[GGA-PBEsol] CaHgBr2 [R-3m], (11-20) surface, 10.4 Å film: surface formation energy = 0.2 J/m2
[HSE06 hybrid DFT] Al5P4As [Cm], (010) surface, 5.8 Å film: ionization potential (IP) = 6.0 eV
[HSE12s] Mg2SrI6, substitutional bromine on the iodine site (next to 2 Mg and 1 Sr) in a sheet, 1 in 18: E_vac − E_CBM = 2.7 eV
[r2SCAN meta-GGA] (110)-oriented Ir5MoV4 surface [P4/mmm, #123], 7.7 Å film: D(E) averaged from about 0.2 eV below to about 0.2 eV above EF = 1.115 states/eV per atom
[r2SCAN meta-GGA] (100)-oriented IrLi4O5 surface [I4/m, #87], 9.9 Å film: D(E) averaged from about 0.2 eV below to about 0.2 eV above EF = 0.616 states/eV per atom
[HSE06 hybrid DFT] AlPtTcTi [F-43m, #216], substitutional germanium on the aluminum site, 12.5% Ge: calculated maximum gap around the Fermi energy = 0.596 eV, calculated energy of the lowest unoccupied state relative to the highest occupied state = 0.000 eV
[GGA-PBEsol] Cu3SiTe4 [I-42m, #121], substitutional lithium on the copper site (site 2 of 2), 1 in 12: ΔE_sub = -1.0 eV
[rVV10] ReMoW2S8 [Imm2, #44], neutral rhenium antisite on the tungsten site, 24-atom cell (remark: doubtful: the cell may not be fully relaxed): D(E) averaged from about 0.4 eV below to about 0.4 eV above EF = 0.432 states/eV per atom
[BEEF-vdW] PtVSe4 [C2/m, #12] (remark: doubtful: it includes the strain energy of another functional's geometry): E_form = -0.4 eV atom⁻¹
[SevenNet-l3i5+D3(BJ) (machine-learned potential)] PtNa2C6N6 [P-31m, #162]: compression modulus = 20 GPa
[DFT-LDA] (001)-oriented Al3Ga2Zr surface [C2/c, #15], 7.8 Å film (remark: doubtful: it includes the strain energy of another functional's geometry): surface formation energy = 1.0 J/m2
[rev-vdW-DF2] (11-20)-oriented TiHfAsP surface [P-3m1, #164], 9.0 Å film: WF = 4.2 eV
[GGA-PBEsol] ZnRu2YLa [Imm2, #44], neutral yttrium antisite on the zinc site, 30-atom cell: D(E) averaged from about 0.4 eV below to about 0.4 eV above EF = 0.768 states/eV per atom
[GGA-PBEsol] (100)-oriented D0a Pt3Nb surface, 6.8 Å film: surface formation energy = 2.1 J/m2
[GGA-PBEsol] Al4Pd3Mn [P4/mmm, #123]: magnetization M = 0.2 μB per atom
[GGA-PBEsol] Al4NiPt3Sr2 [P-4m2, #115], neutral aluminum-site vacancy (site 1 of 3), 30-atom cell: D(E) averaged from about 0.4 eV below to about 0.4 eV above EF = 0.509 states/eV per atom
[GGA-PBEsol] Li2CaZrAs4 [P4mm], neutral Zr vacancy, 32-atom cell, from the pure elements: formation enthalpy = 5.1 eV
[HSE06 hybrid DFT] (110)-oriented Au2ScMg surface [Fm-3m, #225], 7.0 Å film (remark: doubtful: it includes the strain energy of another functional's geometry): surface formation energy = 1.1 J/m2
[vdW-DF2] Ga2ZnZr [P4/mmm, #123], neutral zirconium-site vacancy, 32-atom cell, from the pure elements (remark: doubtful: it includes the strain energy of another functional's geometry): formation enthalpy = 1.0 eV
[PET-OMAD-S (machine-learned potential)] Mg4SrBa5 [P4/mmm, #123], substitutional tin on the magnesium site (site 1 of 2), 1 in 16: ΔE_sub = -1.4 eV
[GGA-PBEsol] thortveitite-type In2Si2O7, substitutional lithium on the indium site, 1 in 6: total spin magnetic moment of the cell = 2 μ_B, largest atomic spin magnetic moment = 0.256 μ_B
[GGA-PBEsol] Pb2K2O3 [I2_13, #199], substitutional chlorine on the oxygen site, 1 in 12: calculated maximum gap around the Fermi energy = 0.972 eV, calculated energy of the lowest unoccupied state relative to the highest occupied state = 0.000 eV
[mBEEF] Zn7Pt4Ca3 [P-1, #2]: D(E) averaged from about 0.4 eV below to about 0.4 eV above EF = 0.365 states/eV per atom
[OFR2] Pd3Te2 [Cmcm, #63] (remark: doubtful: it includes the strain energy of another functional's geometry): E_form = -0.3 eV atom⁻¹